Computed values

Task: estimate the r²SCAN result for Hf substituting for Zr in Zr3FeAl3Si2 (P-62m) (16.7% Hf).
Answer: a 6.590 Å, c 3.923 Å, average distance from the dopant site to its 11 nearest neighbors 2.913 Å and atomic volume change ΔΩ/Ω_0 -0.454 %

Task: estimate the PBEsol result for the (010) surface of Al2AsSb (Pmc21) (14.4 Å film).
Answer: computed band gap 0.6 eV

Q: What does PET-MAD-S 1.6 (machine-learned potential) give for a neutral Se-on-Pb antisite (site 2 of 3) in Pb3SnSSe3 (R3m) (32-atom cell, from the pure elements)?
A: The formation energy is 2.7 eV.

Task: estimate the HSE06 result for a Ni-on-Au substitution (Ni(Au)) (site 3 of 3) in Ca2Au4Zn3Ga (C222) (site fraction 1/12) (remark: doubtful: it relaxed to a cell whose proportions differ from the given one's by over 8%).
Answer: average DOS within approximately ±0.4 eV of the Fermi level 0.321 states/eV per atom

Task: estimate the HSE06 result for a neutral vanadium vacancy (Vac(V)) (site 3 of 4) in V15Ru (Pm-3m) (32-atom supercell, Ru-rich conditions) (remark: doubtful: it includes the strain energy of another functional's geometry).
Answer: formation energy 2.8 eV

Q: What does r2SCAN+rVV10 give for TiV6Mn2 (C2/m)?
A: The enthalpy of formation is -0.1 eV per atom.

Q: What does HSE06 give for a Bi-on-P substitution (Bi(P)) in enargite-type Cu3PSe4 (site fraction 1/4)?
A: The computed energy gap between occupied and unoccupied states is 0.194 eV.

Task: estimate the PBEsol result for A-La2O3.
Answer: a 3.906 Å, c 6.040 Å, volumetric mass density 6.779 g cm⁻³, mean NN distance 2.419 Å and average nearest-neighbor distance around La (CN = 7) 2.509 Å
Experimentally, it has a = 3.945, c = 6.151 Å (hexagonal) and a density of 6.51 g/cm³ (theoretical full density).

Q: What does PBEsol give for neutral Sc on the Cu site (Sc(Cu)) in ScCu2Al3 (P6/mmm) (36-atom cell, μ_i = μ_i(pure element))?
A: The formation energy is 1.8 eV.

Q: What does HSE06+D3(BJ) give for a neutral Zr-on-S antisite (site 1 of 2) in ZrS2I2 (C2/m) (30-atom cell)?
A: The computed energy gap between occupied and unoccupied states is 0.875 eV, the net μ_spin per cell is 2 μ_B and the highest spin moment of any atom is 1.033 μ_B.

Task: estimate the PBEsol result for a (010)-oriented surface of La3Au4Sn2 (C2/m) (4.7 Å thick layer) (remark: doubtful: this method may have relaxed the cell to another structure than the given one).
Answer: average DOS within approximately ±0.2 eV of the Fermi level 0.854 states/eV per atom

Task: estimate the r2SCAN+SOC result for a (010)-oriented surface of La2PtGa (P2_1/m) (6.5 Å thick layer).
Answer: average DOS within approximately ±0.2 eV of the Fermi level 0.980 states/eV per atom

Task: estimate the HSEsol result for a (010)-oriented surface of Ti4Ni2P3 (Amm2) (16.1 Å thick layer) (remark: doubtful: the smearing may have much effect on the result).
Answer: workfunction 3.6 eV

Task: estimate the HSE06 result for a (110)-oriented surface of FeCo4 (I4/m) (8.8 Å thick layer).
Answer: workfunction 4.0 eV

Q: What does r2SCAN+SOC give for a (010)-oriented surface of Ca3Ga4Al2 (C2/m) (8.8 Å thick layer)?
A: The average DOS within approximately ±0.2 eV of the Fermi level is 0.553 states/eV per atom.

Q: What does HSE06+D3(BJ) give for a Br-on-Te substitution (Br(Te)) (site 3 of 3) in ordered MoS0.5Se0.75Te0.75 (P1) (site fraction 1/6) (remark: doubtful: a missing or small moment may come from starting with too little spin, or none)?
A: The computed energy gap between occupied and unoccupied states is 0.000 eV.

Task: estimate the LDA result for the neutral Ar interstitial (Ar(i)) in Mg15Sb (P-6m2) (48-atom supercell, Sb-rich conditions) (remark: doubtful: it includes the strain energy of another functional's geometry).
Answer: formation energy 3.6 eV

Task: estimate the SOGGA result for neutral Al on the Ga site (Al(Ga)) (site 4 of 4) in ordered Ga0.8Al0.2As0.8Sb0.2 (R3m) (30-atom cell, μ_i = μ_i(pure element)) (remark: doubtful: it includes the strain energy of another functional's geometry).
Answer: formation energy -0.1 eV

Task: estimate the PBEsol result for a neutral K vacancy in RbKAgP (P21/m) (32-atom cell) (remark: doubtful: the moment doesn't fit the electron count, so bands are partly filled on this k-mesh).
Answer: net μ_spin per cell 0.751 μ_B and highest spin moment of any atom 0.096 μ_B

Q: What does HISS give for a (11-20)-oriented surface of ordered MgSe0.5Te0.5 (R-3m) (10.0 Å thick layer)?
A: The computed lowest direct bandgap is 1.492 eV.

Q: What does PBEsol give for a (100)-oriented film of Cs2MoOF5 (parent-cubic {110} orientation, thickness of about 10 Å, with replacement of the outermost fluorine by bromine)?
A: The ionization potential is 5.0 eV.

Q: What does rev-vdW-DF2 give for In2Sb4Te9 (Cm)?
A: The computed band gap is 0.0 eV.

Task: estimate the r²SCAN result for a (100)-oriented surface of ordered Ga0.6Al0.4As (I-4m2) (8.0 Å thick layer).
Answer: ionization potential 5.4 eV

Q: What does TM give for a Pd-on-Cu substitution (Pd(Cu)) (next to 4 Ag and 8 Al) in AgCu3Al12 (Fmmm) (site fraction 1/6) (remark: doubtful: it includes the strain energy of another functional's geometry)?
A: The energy of substitution is -1.3 eV.